First-principles data

Zn₈Mg₂Se₂TeS₇ (Pm) | DFT (LDA) (remark: doubtful: it includes the strain energy of another functional's geometry) | energy of mixing ΔE_mix (reference states: MgZn₄SeTe₄ and MgZn₄SeS₄, both in space group R3m) 9.347 meV atom⁻¹